Within GFN1-xTB (tight binding), a gallium atom occupying a tin lattice site in Pt4Se10Sn in P-3m1 (1 in 4) is found to have a density of states N(E) averaged over approximately EF ± 0.4 eV of 0.285 states/eV per atom.
A gallium atom occupying a silicon lattice site (3-fold site) in CeCoSi2 in Cmcm (1 in 16) was studied in r2SCAN+SOC, where its density of states N(E) averaged over approximately EF ± 0.4 eV equals 1.263 states/eV per atom.
An aluminum atom occupying a germanium lattice site in C11b Ge2Mo (1 in 18) was studied in r2SCAN+SOC, where its density of states N(E) averaged over approximately EF ± 0.4 eV equals 0.246 states/eV per atom.
Within rVV10+U, CHf6N6V in I4/mmm is found to have a density of states N(E) averaged over approximately EF ± 0.4 eV of 0.368 states/eV per atom.
RuAgO3 in Pmmm was studied in DFT-HSE06, where its density of states N(E) averaged over approximately EF ± 0.4 eV equals 0.202 states/eV per atom.
Cr3Ir in Pm-3n was studied in DFT-PBEsol, where its density of states N(E) averaged over approximately EF ± 0.4 eV equals 1.350 states/eV per atom.
Within DFT-r2SCAN, a neutral zinc interstitial in Au4Ca3In2Zn2 in P-3m1 (33-atom cell) is found to have a density of states N(E) averaged over approximately EF ± 0.4 eV of 0.420 states/eV per atom.
Within DFT-r2SCAN, a lithium atom occupying a gold lattice site in Au2Ba5Ga in Fmmm (1 in 8) is found to have a density of states N(E) averaged over approximately EF ± 0.4 eV of 0.980 states/eV per atom.
A neutral tin vacancy in Ga2SnY5 in Fmmm (32-atom cell) was studied in HISS, where its density of states N(E) averaged over approximately EF ± 0.4 eV equals 0.680 states/eV per atom.
Within HSEsol, Pd3NiGe4 in Pm is found to have a density of states N(E) averaged over approximately EF ± 0.4 eV of 0.236 states/eV per atom.
A neutral interstitial nitrogen atom in Cr8Rh in I4/mmm (27-atom cell) was studied in AM05, where its density of states N(E) averaged over approximately EF ± 0.4 eV equals 1.103 states/eV per atom.
A neutral Ge-on-Pt antisite in IrPtGe in F-43m (24-atom cell) was studied in DFT-PBEsol, where its density of states N(E) averaged over approximately EF ± 0.4 eV equals 0.288 states/eV per atom.